* In12MgSn3 [No. 123], neutral Sn-site vacancy (site 1 of 2), vs. pure elements, 32 atoms/cell: DFT-PBEsol formation energy 0.5 eV